| formula | space group | system | method | remark | result |
|---|---|---|---|---|---|
| (101) surface of α-cristobalite SiO2 with 4.9 Q³ silanols per nm² | - | reaction O-Mg(C5H5)* + H2O2 → O-Mg(OOH)* + CpH (co-reactant's ligand exchange; following O-H* + MgCp2 → O-Mg(C5H5)* + CpH; the grafted Mg is bonded to one O and one OH of the surface), 1.63 nm² cell | HSE06-D3(BJ)//r2SCAN+rVV10 with a ωB97M-V cluster correction | not checked against measurements | ΔE_ads of the pre-reaction complex (negative when bound) -0.84 eV; energy of the separated products relative to the separated reactants -0.24 eV; reaction energy from isolated reactants to adsorbed products (before desorption) -0.96 eV; energy required to desorb the gaseous product 0.73 eV |
| alpha-quartz GeO2 | P3121 | Al on Ge's site next to Si on Ge's site, charge -1, atom: O with 1 Si at 1.59 Å and 1 Al at 1.74 Å, 1.6 Å from the defect | PBEsol ΔSCF on r2SCAN geometries | such values missed their lab check | ΔBE(O 1s) vs. defect-free bulk -1.59 eV |
| the gas-phase insertion Ru(CH3)Cp(CO)2 + SiCl2 → Ru(SiCl2CH3)Cp(CO)2 | - | - | PW6B95-D3(BJ) on a saddle from the learned potential OrbMol-v2 | not checked against measurements; DFT didn't confirm this saddle | electronic energy of the singlet transition state relative to the separated reactants 63.6 kJ/mol |
| Ge(100)-(2×1)-H with singly H-terminated dimer atoms | - | reaction Ge-H* + Si2Cl6 → Ge-Si(SiCl3)Cl2* + HCl (ligand exchange on a hydrogen-ended surface; SiCl3 = trichlorosilyl), 1.28 nm² cell | r2SCAN+rVV10 | - | length of the newly formed Si-Ge bond in the product 2.37 Å |
| AlAs | F-43m | B on Al's site at the Al core of the perfect 60° dislocation, Burgers vector 1/2⟨110⟩, line along ⟨110⟩, glide plane (111), core structure: glide set, with a 5/7 ring and a single period, one defect per 16.1 Å of line | r2SCAN | this method missed its lab check in Si | defect–dislocation binding energy for q = 0, positive for attraction 1.04 eV |
| niobium trialuminide (NbAl3) | I4/mmm, No. 139 | osmium-on-niobium substitution (Os_Nb) | r2SCAN | not checked against measurements | solution energy of Os relative to bulk Os and bulk Nb 1.36 eV |
| fluorinated anatase TiO2(101), with 10.3 F per nm² | - | reaction Ti(NH3)* + NH3(g) → Ti(NH3)2* at a top Ti atom (originally bonded to 4 O and 2 F), 1.16 nm² cell | ωB97M-V//r2SCAN+rVV10 | not checked against measurements; a state may be metastable | reaction energy for uptake of the ligand -0.71 eV |
| the reaction TaH3Cp2(g) + 2/3 Si3H8(g) → TaSi2(s) + 2 CpH(g) + 19/6 H2(g) | - | - | RPBE//rev-vdW-DF2 | this method missed its lab check, putting depositions too far uphill | ΔE_el for the reaction -0.80 eV; ΔG at 200 °C with each gas at 1 bar -2.87 eV; ΔG at 300 °C with each gas at 1 bar -3.29 eV; ΔG at 400 °C with each gas at 1 bar -3.70 eV |
| low-density a-InGaZnO4 (ρ = 5.24 g/cm³) | - | O atom (neighbours Zn at 2.12 Å (which has 4 O), In at 2.12 Å (5 O), In at 2.16 Å (3 O), Zn at 2.27 Å (4 O); 2.98 Å from the defect) at an O vacancy holding one H (charge 0; as H on metal; the missing O was bonded to 1 In, 1 Ga and 1 Zn; nearest metals In at 1.5 Å, Ga at 1.8 Å, Zn at 2.2 Å, Zn at 3.4 Å and Zn at 3.5 Å) | LAK on r2SCAN geometries | not checked against measurements; a learned potential made the glass; this form is never the stable one in HSE06 | ¹⁷O isotropic hyperfine coupling constant -53.4 MHz; smallest-magnitude ¹⁷O A-tensor principal component -46.4 MHz; ¹⁷O hyperfine principal value (intermediate in magnitude) -46.7 MHz; ¹⁷O HFC tensor principal value of greatest magnitude -67.3 MHz |
| amorphous Si3N4 with 4.3 NH2 and 4.3 NH per nm² | - | etch step (*N)2(*NH)Si(OH) + H2O(g) + H2O(g) → (*N)2Si(OH)2···*NH2 + H2O(g) (H2O adding across the Si-N back bond (to *NH), with a second H2O as the proton's relay), at the Si that starts bonded to O at 1.64, N at 1.71, N at 1.79 and N at 1.86 Å, 1.16 nm² cell | HSE06-D3(BJ)//r2SCAN+rVV10 | r2SCAN+rVV10 missed its lab check on barriers; a lower path may exist; its edge-sharing tetrahedra may be unusually reactive; one patch of a glass that a learned potential made; one site of one small amorphous model; other bonds change too; the surface is metastable, as it has a lower form | reaction barrier measured from the adsorbed initial state 1.87 eV; transition-state energy relative to the separated reactants 0.56 eV; backward barrier from the surface-bound products 3.59 eV |
| RuF5 + SiH3N(CH3)2 → Ru(N(CH3)2)F4 + SiH3F (ligand exchange, gas phase) | - | - | ωB97X-D3(BJ) | - | entropy of reaction at 298 K and 1 bar -22.0 J/(mol K); reaction zero-point energy change ΔE_ZPE 1.0 kJ/mol |
| amorphous ternary oxide containing indium and gallium in a mole ratio of 1 to 2 | - | H atom (neighbours Ga at 1.63 Å (which has 3 O), In at 2.27 Å (5 O); nearest O at 2.63 and 2.65 Å) at an O vacancy holding one H (charge 0; as H on metal; the missing O was bonded to 3 Ga; nearest metals Ga at 1.6 Å, Ga at 1.9 Å, Ga at 2.3 Å, In at 3.3 Å and In at 3.7 Å) | r2SCAN | a learned potential made the glass; it may ionize in a larger cell; this form is never the stable one in HSE06 | site-projected s spin magnetisation (PAW sphere) 0.044 electrons |